{"compound": "MgScGa", "space_group": "P31m", "system": "Sn substituting for Ga (next to 6 Mg and 3 Sc), 1 in 9", "method": "DFT (LDA)", "remark": "doubtful: it includes the strain energy of another functional's geometry", "ΔE_sub [eV]": 0.3}
{"compound": "tetragonal BaIn2Te4", "space_group": "P4/nbm", "system": "(101) surface, 13.6-Å-thick slab", "method": "DFT-PBEsol", "computed bandgap energy [eV]": 1.0}
{"compound": "trigonal Ca2MgCu2", "space_group": "P-3m1", "system": "neutral H interstitial, 30-atom supercell", "method": "optB88-vdW", "mean density of states in a window of roughly ±0.4 eV centred on EF [states/eV per atom]": 0.630}
{"compound": "triclinic Mg2Pb2Se3Te", "space_group": "P1", "system": "(010) surface, 10.4-Å-thick slab", "method": "DFT (r2SCAN)", "remark": "doubtful: the cell's symmetry or starting geometry may have kept it from a lower structure", "computed bandgap energy [eV]": 1.4}
{"compound": "cubic Li2RhGa", "space_group": "F-43m", "system": "neutral missing Li atom (next to 4 Ga and 4 Li), 32-atom supercell", "method": "DFT (LDA)", "mean density of states in a window of roughly ±0.4 eV centred on EF [states/eV per atom]": 0.320}
{"compound": "Cd4PbSn3S8", "space_group": "Pmm2", "method": "PET-OMat-S (machine-learned potential)", "highest Gamma-point phonon wavenumber of the calculated cell [cm^-1]": 245.5, "energy of mixing ΔE_mix (reference states: Pb5Sn3S8 and Cd5Sn3S8, both in space group Pmm2) [meV atom⁻¹]": 4.248}
{"compound": "SrGaN", "space_group": "P4/nmm", "system": "(100) surface, 5.7 Å film", "method": "DFT (r2SCAN)", "surface energy per unit area [J/m²]": 1.1}
{"compound": "YHfPt6", "space_group": "P4/mmm", "system": "neutral Y vacancy, 32-atom cell, from the pure elements", "method": "r2SCAN+SOC", "remark": "doubtful: it includes the strain energy of another functional's geometry", "formation energy [eV]": 5.6}
{"compound": "monoclinic InPS2Se2", "space_group": "C2", "system": "(100) surface, 8.8-Å-thick slab", "method": "DFT (r2SCAN)", "ionisation energy [eV]": 6.2}
{"compound": "tetragonal LaCoNiP2", "space_group": "I-4m2", "method": "DFT (r2SCAN)", "magnetization M [μB/atom]": 0.3}
{"compound": "trigonal Ag3ZnAl6", "space_group": "P-3m1", "method": "DFT (r2SCAN)", "a-axis length [angstrom]": 2.928, "c lattice constant [angstrom]": 21.84}
{"compound": "HfIrIn", "space_group": "P-62m", "system": "(10-10) surface, 8.8 Å film", "method": "hybrid DFT (HSE06)", "computed bandgap energy [eV]": 0.0}
{"compound": "triclinic Ba3FeC4", "space_group": "P-1", "method": "DFT-PBEsol", "mean density of states in a window of roughly ±0.4 eV centred on EF [states/eV per atom]": 0.515, "degree of spin polarisation around EF [%]": -38.53, "highest spin moment of any atom [Bohr magnetons]": 1.292}
{"compound": "monoclinic CePd2Al3In5", "space_group": "Cm", "method": "PET-OMat-S (machine-learned potential)", "G_VRH [GPa]": 26.37, "modulus of elasticity (Hill average) [GPa]": 70.10, "highest Gamma-point phonon wavenumber of the calculated cell [cm^-1]": 281.6, "energy of mixing ΔE_mix (reference states: CePd2Al8 and CePd2In8, both in space group C2/m) [meV atom⁻¹]": 47.41, "Poisson's ratio (Voigt–Reuss–Hill average)": 0.329, "aggregate compressional wave velocity VP [km/s]": 3.841}
{"compound": "VPO5 (vanadyl phosphate)", "system": "neutral vanadium-on-P antisite in a sheet, 28-atom supercell", "method": "DFT-PBEsol", "E_vac − E_CBM [eV]": 6.0}
{"compound": "orthorhombic HfPtZn", "space_group": "Cmcm", "system": "(100) surface, 8.6-Å-thick slab", "method": "DFT (r2SCAN)", "average nearest-neighbor distance ⟨dNN⟩ [angstrom]": 2.644, "height difference between the highest and lowest nuclei in the film [angstrom]": 6.600, "closest atom–atom distance [angstrom]": 2.618}